Sc4AuGa3 (space group Pm, No. 6) by r²SCAN+rVV10 => volume 19.6 Å³ per atom
Ni3Pt4Al (space group I4/mmm, No. 139), no spin by r²SCAN => density 15.44 g/cc, crystal binding energy relative to isolated atoms 5.41 eV atom⁻¹, electronic density of states at the Fermi level N(E_F) 1.394 per eV per atom